Computed values

Compound	Case	Method	Remark	Lower bound on log10 of the ratio of uptake rates, Ru(0001) to HfO2, at 150 °C	Lower bound on log10 of the ratio of uptake rates, Ru(0001) to HfO2, at 250 °C	Lower bound on log10 of the ratio of uptake rates, Ru(0001) to HfO2, at 350 °C	Upper estimate of log10 of the uptake rate on Ru(0001) relative to HfO2 at 150 °C	Upper estimate of log10 of the uptake rate on Ru(0001) relative to HfO2 at 250 °C	Upper estimate of log10 of the uptake rate on Ru(0001) relative to HfO2 at 350 °C
clean ruthenium (0001) versus OH-terminated amorphous HfO2 (6.7 OH/nm²)	initial uptake of dichlorobis(cyclopentadienyl)hafnium after the inhibitor bis(dimethylamino)dimethylsilane (100 Pa; a full layer wherever it stays), p_precursor = 10 Pa	transition-state theory on optB88-vdW//r2SCAN+rVV10 (no better than guessing on published processes)	r2SCAN+rVV10 missed its lab check on sticking probabilities; first steps on ideal surfaces, not a film's selectivity; one patch of a glass that a learned potential made; the limits are for a further step that takes 1 s or no time; this approach missed its lab check on selectivity; uptake on HfO2 is rough; uptake on Ru(0001) is rough	-0.6	-1.1	-1.4	2.0	0.9	0.3